Computed values

formula; space group; system; functional; remark; result
Pt8 Te1; I4/mmm, tetragonal; -; PET-OMat-S (machine-learned potential); without LO-TO splitting; highest-frequency Γ mode without LO–TO splitting 148 cm-1
Al1 Mg3 Y3 Zn2; P31m, trigonal; -; r2SCAN; -; "a-axis length 7.640 Å; c-axis lattice parameter 4.110 Å"
Ni6 W7; R-3m, rhombohedral; (10-11) facet, t_film = 4.1 Å; PBEsol; -; electron work function 4.71 eV
TiNbAl2; P4/mmm; Ta substituting for Nb, 1 in 8; PBEsol; -; DOS within ~0.4 eV of E_F 0.621 states/eV per atom
I5 In1 Tl4; Immm, orthorhombic; (010) facet, t_film = 3.4 Å; HSE06; -; theoretical VBM–CBM gap 3.23 eV
O6 Sr1 V2; C2/m, monoclinic; -; PBEsol+U; -; theoretical VBM–CBM gap 2.72 eV
VW4Si10; Fmmm; (001) surface, 11.3 Å film; HSE06; -; theoretical VBM–CBM gap 0.00 eV
Li1 O2 Rb1 Zn1; C2/m, monoclinic; -; r2SCAN; -; "a-axis length 10.84 Å; lattice parameter b 3.379 Å; c-axis lattice parameter 8.400 Å"
Au1 Pd2 Sn4; R-3m, rhombohedral; -; PET-OMAD-S (machine-learned potential); -; volume 21.5 Å³ per atom
Mg1 Sn1 Ti2; P4/mmm, tetragonal; substitutional gold on the magnesium site (AuMg), 1 out of 8; PBEsol; -; ΔE_sub -0.79 eV
Hf1 Nb5 Ta4; P4/mmm, tetragonal; (101) facet, t_film = 12.9 Å; PBEsol; -; surface formation energy 2.52 J/m²
Ba1 Pd2 Zn2; Fmmm, orthorhombic; -; r2SCAN+SOC; -; DOS within ~0.4 eV of E_F 0.355 states/eV per atom
Mo1 S8 Sn1 W2; Pmm2, orthorhombic; substitutional antimony on the tungsten site (SbW) (site 1 of 2), 1 out of 4; PET-OMAD-S (machine-learned potential); doubtful: it includes the strain energy of another functional's geometry; ΔE_sub 3.95 eV
Al1 Li2 Rh1; F-43m, cubic; -; r2SCAN; doubtful; k (589 nm) 3.832
La6 P2 Rh1 S3; C2/m, monoclinic; neutral vacancy on the sulfur sublattice (VS) (site 2 of 2), pure-element reservoirs, 36-atom supercell; PBEsol; -; E_f 4.87 eV
Y8SiTe3Se3; R-3m; neutral Si interstitial, 30-atom cell; rev-vdW-DF2; -; DOS within ~0.4 eV of E_F 0.428 states/eV per atom
F1 Mo1 O4 Sc1; C2/m, monoclinic; (110) facet, t_film = 10.5 Å; HISS; -; theoretical E_g^dir 6.032 eV
I1 Mg1 Sb1 Se2; C2/m, monoclinic; (100) facet, t_film = 6.6 Å; PBEsol; -; surface formation energy 0.29 J/m²
S2 Se2 Sn1 Zr1; C2/m, monoclinic; substitutional chlorine on the selenium site (ClSe) (next to 1 Sn and 2 Zr), 1 out of 8; HSE06+D3(BJ); -; theoretical highest occupied to lowest unoccupied eigenvalue gap 0.000 eV
Ba3 Ca1 O9 Ru2; P-3m1, trigonal; substitutional iron on the ruthenium site (FeRu), 25% Fe substitution; PBEsol; -; "DOS within ~0.4 eV of E_F 0.275 states/eV per atom; total spin moment per cell 0.009 Bohr magnetons; maximum atom-resolved spin moment 1.994 Bohr magnetons"
Cr4 Mo1 Pt1; F-43m, cubic; substitutional manganese on the chromium site (MnCr), 1 out of 16; r2SCAN; -; "a-axis length 6.709 Å; mean distance between the dopant and its 6 nearest neighbours 2.366 Å; relative variation of the volume per atom -0.339 %"
Co9 Nb2 Ta1; R-3m, rhombohedral; -; PBEsol; -; bulk modulus B 268 GPa
Ni2 Si2 Zr1; I4/mmm, tetragonal; substitutional magnesium on the nickel site (MgNi), 1 out of 10; PBEsol; -; ΔE_sub 1.87 eV
Be1 Ge1 Na2 Se4; I-4, tetragonal; substitutional bismuth on the germanium site (BiGe), 1 out of 4; r2SCAN; -; "a-axis length 6.573 Å; c-axis lattice parameter 9.302 Å; mean distance between the dopant and its 4 nearest neighbours 2.716 Å; relative variation of the volume per atom 3.872 %"